Q: What does PET-OMat-S (machine-learned potential) give for GeSi3O8 [Immm] (+3% biaxial strain in the (010) plane)?
A: The cell volume per atom is 8.9 Å³ per atom.